First-principles data

Au3InGaSb in P2_1/m, (100) facet, 7.7 Å thick film
functional: HSEsol
remark: doubtful
density of states within about 0.2 eV of the Fermi level: 0.274 states/eV per atom